Simulation summary

Formula & Symmetry & Case & Functional & Remark & Result \\
\hline
4H-SiC & P6$_{3}$mc & complex of H at an interstitial site and As on the Si site (H$_{i}$–As$_{Si}$), on the quasi-cubic site of Si, net spin 1 μB at charge +1 and 0 μB at charge 0, in a metastable form at charge +1 & r²SCAN + one-dimensional multiphonon theory with HSE06 coupling & one charge is never the lowest (negative U); other routes probably dominate; such values missed their lab check badly, and real capture can be far faster & direct nonradiative multiphonon electron capture cross section at T = 300 K, initial charge state +1 1.1e-21 cm² \\
wurtzite AlN & P63mc & Zn on Al's site next to interstitial H, net spin 1 μB at charge -1 and 0 μB at charge -2 & HISS + one-dimensional multiphonon theory with HSE06 coupling & one charge is never the lowest (negative U); the pair isn't bound at some charges; such values missed their lab check badly, and real capture can be far faster & direct nonradiative multiphonon electron capture cross section at T = 300 K, initial charge state -1 8.5e-20 cm² \\